Simulation summary

Calculations on the gas-phase reaction AlBr3(thf) → AlBr3 + THF (thf: tetrahydrofuran) with CCSD(T)//PBE0-D3(BJ) yield a bond dissociation energy at 298 K (as an enthalpy) of 153.2 kJ/mol.

Calculations on the gas-phase reaction AlCl3(PMe3) → AlCl3 + PMe3 with CCSD(T)//PBE0-D3(BJ) yield a bond dissociation energy at 298 K (as an enthalpy) of 145.6 kJ/mol.